First-principles data

GaSi$_2$P (R3m), temperature: 300, grain: 20
functional: Boltzmann equation in r2SCAN
average κ$_L$ at 300 K (BTE, r2SCAN): 62.24 W/m-K
lowest principal lattice thermal conductivity at 300 K from the phonon Boltzmann equation with r2SCAN force constants: 55.03 W/m-K
highest-to-lowest directional ratio of lattice thermal conductivity κ$_l$ at 300 K obtained by solving the BTE with r2SCAN force constants: 1.20
r2SCAN Boltzmann-equation mean phonon linewidth relative to frequency at 300 K: 0.47 %
Wigner coherence term as a fraction of the total lattice thermal conductivity at 300 K (r2SCAN, Boltzmann transport): 0.20 %
r2SCAN orientationally averaged lattice thermal conductivity κ$_{lat}$ for 20 nm grains at 300 K: 8.7 W/m-K

3C-AlN, temperature: 300, grain: 20
functional: Boltzmann equation in r2SCAN
average κ$_L$ at 300 K (BTE, r2SCAN): 312.79 W/m-K
lowest principal lattice thermal conductivity at 300 K from the phonon Boltzmann equation with r2SCAN force constants: 312.79 W/m-K
highest-to-lowest directional ratio of lattice thermal conductivity κ$_l$ at 300 K obtained by solving the BTE with r2SCAN force constants: 1.00
r2SCAN Boltzmann-equation mean phonon linewidth relative to frequency at 300 K: 0.18 %
Wigner coherence term as a fraction of the total lattice thermal conductivity at 300 K (r2SCAN, Boltzmann transport): 0.56 %
r2SCAN orientationally averaged lattice thermal conductivity κ$_{lat}$ for 20 nm grains at 300 K: 39.7 W/m-K
observed: AlN (P63mc): thermal conductivity 170 W/(m K) (manufacturer's data)

YIn$_2$Ga$_3$O$_9$ (P6$_3$cm), temperature: 300
functional: Boltzmann equation in r2SCAN
average κ$_L$ at 300 K (BTE, r2SCAN): 13.29 W/m-K
lattice thermal conductivity along the least conductive direction at 300 K (r2SCAN): 12.6 W/m-K
highest-to-lowest directional ratio of lattice thermal conductivity κ$_l$ at 300 K obtained by solving the BTE with r2SCAN force constants: 1.17
r2SCAN Boltzmann-equation mean phonon linewidth relative to frequency at 300 K: 1.80 %
Wigner coherence term as a fraction of the total lattice thermal conductivity at 300 K (r2SCAN, Boltzmann transport): 5.36 %

La3Ga2AlCr2O12 (I41/acd), temperature: 300
functional: Boltzmann equation in r2SCAN
remark: without scattering by spins
average κ$_L$ at 300 K (BTE, r2SCAN): 8.76 W/m-K
lattice thermal conductivity along the least conductive direction at 300 K (r2SCAN): 8.50 W/m-K
highest-to-lowest directional ratio of lattice thermal conductivity κ$_l$ at 300 K obtained by solving the BTE with r2SCAN force constants: 1.10

Cu3TaTe4 (P-43m), temperature: 300
functional: Boltzmann equation in r2SCAN+rVV10
average κ$_L$ at 300 K (BTE, r2SCAN): 5.06 W/m-K
lowest principal lattice thermal conductivity at 300 K from the phonon Boltzmann equation with r2SCAN force constants: 5.06 W/m-K
highest-to-lowest directional ratio of lattice thermal conductivity κ$_l$ at 300 K obtained by solving the BTE with r2SCAN force constants: 1.00
r2SCAN Boltzmann-equation mean phonon linewidth relative to frequency at 300 K: 1.00 %
Wigner coherence term as a fraction of the total lattice thermal conductivity at 300 K (r2SCAN, Boltzmann transport): 1.00 %

chalcopyrite MgSiN$_2$, temperature: 300, grain: 20
functional: Boltzmann equation in r2SCAN+rVV10
average κ$_L$ at 300 K (BTE, r2SCAN): 64.63 W/m-K
lowest principal lattice thermal conductivity at 300 K from the phonon Boltzmann equation with r2SCAN force constants: 59.51 W/m-K
highest-to-lowest directional ratio of lattice thermal conductivity κ$_l$ at 300 K obtained by solving the BTE with r2SCAN force constants: 1.13
r2SCAN Boltzmann-equation mean phonon linewidth relative to frequency at 300 K: 0.36 %
Wigner coherence term as a fraction of the total lattice thermal conductivity at 300 K (r2SCAN, Boltzmann transport): 0.53 %
direction-averaged lattice thermal conductivity κ$_L$ for 20 nm grains at 300 K from dispersion-corrected r2SCAN: 14.0 W/m-K
observed: MgSiN2 (Pna21): thermal conductivity 21.9 W/(m K) (ceramic)

Te$_7$S (P3$_2$21), temperature: 300
functional: Boltzmann equation in r2SCAN+rVV10
average κ$_L$ at 300 K (BTE, r2SCAN): 0.87 W/m-K
r2SCAN Boltzmann-equation mean phonon linewidth relative to frequency at 300 K: 3.10 %
Wigner coherence term as a fraction of the total lattice thermal conductivity at 300 K (r2SCAN, Boltzmann transport): 17.14 %

NaGaGeAs$_2$ (R3m), temperature: 300
functional: Boltzmann equation in r2SCAN+rVV10
average κ$_L$ at 300 K (BTE, r2SCAN): 5.18 W/m-K
lowest directional κ$_L$ at 300 K (r2SCAN+vdW): 1.88 W/m-K
lattice thermal conductivity anisotropy κ$_{max}$/κ$_{min}$ at 300 K (dispersion-corrected r2SCAN): 3.6
mean phonon Γ/ω (r2SCAN+vdW, 300 K): 1.5 %
Wigner coherence term as a fraction of the total lattice thermal conductivity at 300 K (r2SCAN, Boltzmann transport): 1.70 %